Simulation summary

VW3Rh8 (space group C2/m, #12) by r²SCAN+SOC (remark: doubtful: it includes the strain energy of another functional's geometry) -> energy of mixing from WRh2 and VRh2 in the I4/mmm structure 2.278 meV/atom